According to DFT (PBEsol), an atomic N adsorbate on the (111)-oriented surface of Rh (No. 225) (N in a mid-terrace hcp site on unreconstructed vicinal (332), coordinated to 3 terrace Rh, close-packed B-type steps (triangular microfacet), terrace width 12.3 Å, one N per 8.0 Å of step) has a height relative to the unrelaxed terrace of 1.02 Å and a minimum N-Rh distance of 1.89 Å.